Computed values

formula; space group; system; method; remark; result
ordered Hf0.5Zr0.5O2; Pc, no. 7; Y substitutional on Zr (Y_Zr), polar orthorhombic, layer-by-layer Hf/Zr ordering on (001), defect charge 0, total spin 1/2, defect point group ≈ C1; PBEsol on HSE06 geometries; a lower, rearranged state exists; "spin population summed over all Hf atoms -0.02 electrons; spin population summed over all O atoms 1.03 electrons; spin population summed over all Y atoms 0.00 electrons; spin population summed over all Zr atoms -0.01 electrons"
m-hafnia; -; La substitutional on Hf neighboring a Zr substitutional on Hf (La_Hf–Zr_Hf), defect charge 0, electron spin 1/2, point symmetry ~C1; PBEsol on HSE06 geometries; -; "spin population summed over all Hf atoms -0.01 electrons; spin population summed over all La atoms 0.03 electrons; spin population summed over all O atoms 0.99 electrons; spin population summed over all Zr atoms 0.00 electrons"
hafnon (hafnium silicate); -; La substitutional on Hf neighboring a Ti substitutional on Hf (La_Hf–Ti_Hf), +1 charge state, S = 1, near-C1 symmetry; PBEsol on HSE06 geometries; -; "spin population summed over all Hf atoms -0.03 electrons; spin population summed over all La atoms 0.01 electrons; spin population summed over all O atoms 2.03 electrons; spin population summed over all Si atoms -0.01 electrons; spin population summed over all Ti atoms 0.00 electrons"